First-principles data

Calculations on the (110) surface of Ta8Au (I4/mmm) (6.8 Å film) with GGA-PBEsol yield a density of states within about 0.2 eV of the Fermi level of 1.195 states/eV per atom.
Calculations on Au2U(10-10) surface (#191) (8.3 Å film) with rVV10 (remark: not the ground state) yield a density of states within about 0.2 eV of the Fermi level of 1.674 states/eV per atom, a spin polarisation near the Fermi level of 60.75 % and a largest spin moment on one atom of 2.568 μB.
With r2SCAN meta-GGA, we obtain for a film, in (100) orientation, of In5Ag12Au2 (about 13 Å thick (on the ordered crystal's own axes), with Pd for the outermost In) a density of states within about 0.2 eV of the Fermi level of 0.278 states/eV per atom.
Calculations on Zr4C3P(11-20) surface (#166) (8.4 Å film) with r2SCAN+SOC yield a density of states within about 0.2 eV of the Fermi level of 0.283 states/eV per atom.
With HSE06 hybrid DFT, we obtain for SnGaTi4(11-20) surface (#187) (6.9 Å film) a density of states within about 0.2 eV of the Fermi level of 0.633 states/eV per atom.
With HSE06 hybrid DFT, we obtain for MoCoP2(11-20) surface (#194) (8.2 Å film) a density of states within about 0.2 eV of the Fermi level of 0.409 states/eV per atom.
Calculations on Al4CuAg2Ir (#156) with r2SCAN+SOC yield a density of states within about 0.2 eV of the Fermi level of 0.224 states/eV per atom.
Calculations on CuRh8(100) surface (#139) (8.0 Å film) with GGA-PBEsol yield a density of states within about 0.2 eV of the Fermi level of 1.718 states/eV per atom.
With HSE06+D3(BJ), we obtain for a sheet of TaMnTe2 (P21/c) (1 layer) a density of states within about 0.2 eV of the Fermi level of 0.327 states/eV per atom, a spin polarisation near the Fermi level of -25.39 % and a largest spin moment on one atom of 3.480 μB.
Calculations on PdRh2(100) surface (#139) (5.4 Å film) with r2SCAN+SOC yield a density of states within about 0.2 eV of the Fermi level of 1.954 states/eV per atom.
With DFT-LDA, we obtain for a two-dimensional crystal of 1T-chromium ditelluride (3 layers) a density of states within about 0.2 eV of the Fermi level of 0.610 states/eV per atom, a spin polarisation near the Fermi level of 60.43 % and a largest spin moment on one atom of 2.458 μB.
With r2SCAN meta-GGA, we obtain for PdSr3Ba2(100) surface (#71) (8.8 Å film) a density of states within about 0.2 eV of the Fermi level of 0.953 states/eV per atom.
Calculations on the (110) surface of Ti3MoCu2 (P4/mmm) (6.7 Å film) with HSE06 hybrid DFT yield a density of states within about 0.2 eV of the Fermi level of 0.796 states/eV per atom.
Calculations on MgZn2-type Mg2Ba(10-10) surface (5.7 Å film) with DFT-LDA yield a density of states within about 0.2 eV of the Fermi level of 0.838 states/eV per atom.
With r2SCAN meta-GGA, we obtain for Co2Cr (#63) a density of states within about 0.2 eV of the Fermi level of 1.062 states/eV per atom.
Calculations on Sn2Mg2Ca2Ba(10-11) surface (#166) (8.7 Å film) with GGA-PBEsol yield a density of states within about 0.2 eV of the Fermi level of 0.685 states/eV per atom.